compound & space group & method & excess enthalpy over a mechanical mixture of I41/amd CsO$_4$Br and I41/amd CsO$_4$I [meV atom⁻¹] \\
\hline
BrCs$_2$IO$_8$ & I$\bar{4}$m2 & PBEsol & 1.025 \\